First-principles data

At the HSE06 hybrid DFT level, the (11-1) surface plane of Ga2Cu2TeSe3 in C2 (top layer CuGaTeSe, then Cu, from the bulk band edges) shows an ionization potential (IP) of 5.42 eV.